Computed values

When unstrained InTe (I4/mcm) is measured, the density is 6.29 g/cm³ (298 K). PBE+D3(BJ) predicts that InTe [R3m] (ε_biax = +1.2% in the (0001) plane) has a lattice parameter a of 4.360 angstrom, a c of 25.70 angstrom, a mass density of 5.708 g/cm3, an avg. NN distance rNN of 2.823 angstrom, a minimum distance from Te to its nearest neighbors of 2.862 angstrom and a d_max from Te to its first coordination shell of 2.866 angstrom.

PBEsol predicts that Ni2Pd [P-3m1] has a lattice parameter a of 2.600 angstrom, a c of 6.167 angstrom, a mass density of 10.29 g/cm3, an avg. NN distance rNN of 2.478 angstrom, a minimum distance from Pd to its nearest neighbors of 2.600 angstrom and a d_max from Pd to its first coordination shell of 2.611 angstrom.

PBE gives Co5Ir [Amm2] (ε_biax = -2% in the (100) plane) a lattice parameter a of 4.148 angstrom, a unit-cell edge length b of 2.525 angstrom, a c of 12.90 angstrom, a mass density of 11.97 g/cm3, an avg. NN distance rNN of 2.446 angstrom and a minimum distance from Co to its nearest neighbors of 2.396 angstrom.

PBEsol gives Al4GaInP6 [P3m1] a lattice parameter a of 3.910 angstrom, a c of 19.17 angstrom, a mass density of 3.129 g/cm3 and an avg. NN distance rNN of 2.373 angstrom.

PBE gives F10HfSn3 [Pmmm] a lattice parameter a of 3.779 angstrom, a unit-cell edge length b of 6.878 angstrom, a c of 7.568 angstrom, a mass density of 6.117 g/cm3 and an avg. NN distance rNN of 2.338 angstrom.

PBE+U predicts that Ba2CoGa3O8 [P2_1] has a lattice parameter a of 5.471 angstrom, a unit-cell edge length b of 9.325 angstrom, a c of 8.944 angstrom and a conventional unit cell angle β of 92.60 deg.

PBE+D3(BJ) predicts that O2SnZn [P2_1/m] (at a pressure of 9 GPa) has a lattice parameter a of 4.620 angstrom, a unit-cell edge length b of 3.253 angstrom, a c of 7.104 angstrom, a mass density of 6.759 g/cm3, an avg. NN distance rNN of 2.034 angstrom and an average distance from the Zn site to its 4 nearest neighbors of 2.035 angstrom.

PBE+U predicts that GdNi4Pb2 [I4/mcm] has a lattice parameter a of 7.677 angstrom and a c of 8.305 angstrom.

In the lab, unstrained CaAu5 (C15b, F-43m) shows a = 7.747 Å. PBEsol gives CaAu5 [F-43m] (-1% biaxial strain in the (111) plane) a lattice parameter a of 7.693 angstrom, a mass density of 14.96 g/cm3, an avg. NN distance rNN of 2.860 angstrom, a minimum distance from Au to its nearest neighbors of 2.696 angstrom, a d_max from Au to its first coordination shell of 3.372 angstrom and an εzz (z normal to the (111) plane) of 0.921 %.

PBE gives AlO6Pb2Ta [P4/mmm] a lattice parameter a of 3.986 angstrom, a c of 7.907 angstrom, a mass density of 9.492 g/cm3 and an avg. NN distance rNN of 2.107 angstrom.

PBE gives ordered Hf0.25Zr0.75O2 [I-42m] a lattice parameter a of 5.105 angstrom, a c of 10.51 angstrom, a mass density of 7.033 g/cm3 and an avg. NN distance rNN of 2.069 angstrom.

PBE gives a nanosheet of ordered Hf0.5Zr0.5S2 (uniaxial strain εxx = +2.4%, x ∥ shortest lattice vector) a lattice parameter a of 3.763 angstrom, a unit-cell edge length b of 6.332 angstrom, an avg. NN distance rNN of 2.560 angstrom, a thickness excluding van der Waals radii of 2.861 angstrom, a minimum distance from S to its nearest neighbors of 2.552 angstrom and a d_max from S to its first coordination shell of 2.588 angstrom.

In experiments on unstrained Si2W (CrSi2 type (C40), P6222), the density is 10.12 g/cm³ (X-ray density). In experiments on unstrained Si2W (CrSi2 type, hexagonal, P6222), a = 4.614, c = 6.414 Å (300 K). PBE gives hexagonal Si2W [P6_222] (ε_biax = +1.6% in the (0001) plane) a lattice parameter a of 4.689 angstrom, a c of 6.574 angstrom, a mass density of 9.552 g/cm3, an avg. NN distance rNN of 2.569 angstrom, a minimum distance from W to its nearest neighbors of 2.583 angstrom and a d_max from W to its first coordination shell of 2.733 angstrom.

PBEsol predicts that TlAlSb2 [P-4m2] has a lattice parameter a of 4.520 angstrom, a c of 6.407 angstrom, a mass density of 6.024 g/cm3 and an avg. NN distance rNN of 2.733 angstrom.

PBEsol predicts that ordered Hf0.75Zr0.25O2 [Pmm2] (ε_biax = +2.25% in the (100) plane) has a lattice parameter a of 3.500 angstrom, a unit-cell edge length b of 7.281 angstrom, a c of 5.258 angstrom, a mass density of 9.352 g/cm3, an avg. NN distance rNN of 2.050 angstrom and a minimum distance from Zr to its nearest neighbors of 2.048 angstrom.

PBEsol gives Co3Fe2Ni3 [P-4m2] (ε_biax = +0.75% in the (001) plane) a lattice parameter a of 3.530 angstrom, a c of 6.825 angstrom, a mass density of 9.072 g/cm3, an avg. NN distance rNN of 2.447 angstrom, a minimum distance from Ni to its nearest neighbors of 2.448 angstrom and a d_max from Ni to its first coordination shell of 2.496 angstrom.